Calculated properties

| compound | symmetry | theory | calculated band gap E$_{g}$ [eV] |
|---|---|---|---|
| BiAu$_{3}$Sr$_{2}$ | Fmmm | r2SCAN | 0.00 |